Calculated properties

tetragonal Ga₂AsP(112) [zincblende (110)]/cubic Cu₃TaS₄(110)
functional: r2SCAN+rVV10 with HSE06 band edges
valence band discontinuity ΔEv (positive if higher in Ga₂AsP): 1.05 eV
conduction band discontinuity ΔEc (positive if higher in Ga₂AsP): -0.04 eV

I-42d ZnSnAs2(100) on I-42d MgGeP2(001)
functional: r2SCAN+rVV10 with HSE06 band edges
remark: not checked against measurements
valence band discontinuity ΔEv (positive if higher in ZnSnAs₂): 0.83 eV
conduction band discontinuity ΔEc (positive if higher in ZnSnAs₂): -0.61 eV

skutterudite IrAs₃(110)/cubic BaF₂(110)
functional: r2SCAN+rVV10 with HSE06 band edges
valence band discontinuity ΔEv (positive if higher in IrAs₃): 5.95 eV
conduction band discontinuity ΔEc (positive if higher in IrAs₃): -2.16 eV

cubic AlAs(110)/tetragonal CuGaSe₂(110)
functional: r2SCAN+rVV10 with HSE06 band edges
remark: this method missed its lab check
conduction band discontinuity ΔEc (positive if higher in AlAs): 0.50 eV

film of monoclinic Ta₂Te₃(201̄) on 4H SiC(112̄0)
functional: r2SCAN+rVV10
remark: this method failed a lab check: work of separation
ideal work of separation: 0.36 J m-2

crystalline Cu₃Ru on top of amorphous Al₂O₃, with 4.5 O/nm² at the interface
functional: r2SCAN with HSE06 band edges
remark: a learned potential made the glass; doubtful
barrier height ΦBp: 2.541 eV

film of hexagonal PtSb(101̄0) on h-YInO₃(112̄0)
functional: r2SCAN+rVV10
shortest interatomic distance across the interface: 2.04 Å
interface dipole potential step ΔV: 0.86 eV

rhombohedral IrF₃(112̄0)/TiO₂(100) (P4₂/mnm)
functional: r2SCAN+rVV10 with HSE06 band edges
valence band discontinuity ΔEv (positive if higher in IrF₃): 1.47 eV
conduction band discontinuity ΔEc (positive if higher in IrF₃): 1.33 eV

film of rock-salt MgO(100) on fcc Ni(111)
functional: r2SCAN+rVV10
remark: this method missed its lab check
clamped-ion relative permittivity of the film in the thickness direction: 3.02

Rh(001) in contact with ε-TaN-type TaN(101̄1)
functional: r2SCAN+rVV10
remark: this method failed its lab check
ideal work of separation: 4.28 J m-2
work of adhesion (lesser of the work of separation and twice the metal surface energy): 4.28 J m-2
contact angle θ: 67 °

orthorhombic Ca₃AsN(110)/trigonal Pd₃P₂S₈(0001)
functional: r2SCAN+rVV10 with HSE06 band edges
valence band discontinuity ΔEv (positive if higher in Ca₃AsN): 1.40 eV
conduction band discontinuity ΔEc (positive if higher in Ca₃AsN): 0.51 eV

P42/mnm TiO2(100) on R-3m Ba2PCl(10-14)
functional: r2SCAN+rVV10
ideal work of separation: 1.01 J m-2
shortest interatomic distance across the interface: 2.43 Å
interface dipole potential step ΔV: 2.67 eV

film of fcc Ni(100) on TiO₂(112) (I4₁/amd)
functional: r2SCAN+rVV10
remark: this method failed a lab check: work of separation
ideal work of separation: 1.57 J m-2

WSeS on WSSe
functional: r2SCAN+rVV10 with HSE06 band edges
conduction band discontinuity ΔEc (positive if higher in WSeS): -0.659 eV

substitutional Se on the Ge site at the GaAs/Ge(001) interface, 1.55×10¹⁴ cm⁻²
functional: hybrid DFT (HSE06)
dopant segregation energy (interface minus Ge bulk): -0.50 eV
shift in band alignment of GaAs with respect to germanium: 0.40 eV

FeGa₂S₄ homobilayer
functional: r2SCAN+rVV10
remark: this method failed a lab check: work of separation
W_sep: 0.263 J m-2

diamond(110) contacted by ScB₁₂
functional: r2SCAN with HSE06 band edges
remark: this method failed its lab check
barrier height ΦBn: 4.47 eV
barrier height ΦBp: 0.82 eV

film of cubic LaSn₃(110) on perovskite YScO₃(001)
functional: r2SCAN+rVV10
shortest interatomic distance across the interface: 2.30 Å
interface dipole potential step ΔV: 0.35 eV

Ni3Ir on amorphous Al2O3
functional: DFT (r2SCAN)
remark: a learned potential made the glass
vacuum work function of the electrode cleaved from the insulator: 4.421 eV
unrelaxed work of separation: 1.653 J m-2

Si(001) contacted by Zr₂Si, with interfacial As
functional: DFT (r2SCAN)
areal energy density of the interface: 0.51 J m-2

Fd-3m TiW(100) [bcc (100)] on P42/mnm TiO2(100)
functional: r2SCAN+rVV10
shortest interatomic distance across the interface: 1.88 Å
interface dipole potential step ΔV: -1.66 eV

Al(100) contact to 1L SnS₂
functional: r2SCAN+rVV10 with HSE06 band edges
remark: the sheet didn't stay whole; this method failed a lab check: a barrier's change between two contacts, against spectra
barrier height ΦBn: 0.041 eV
barrier height ΦBp: 2.422 eV

P-4m2 Si3Ge(110) [diamond structure (100)] on I-42d MgGeP2(100), fit 2
functional: r2SCAN+rVV10
remark: not checked against measurements
valence band discontinuity ΔEv (positive if higher in Si₃Ge): 0.58 eV
conduction band discontinuity ΔEc (positive if higher in Si₃Ge): -0.65 eV

amorphous La₀.₈Mg₀.₂O₁.₀₂N₀.₂₅/GaN heterojunction
functional: dielectric-dependent PBE0
remark: a learned potential made the glass
theoretical band gap of the dielectric: 3.453 eV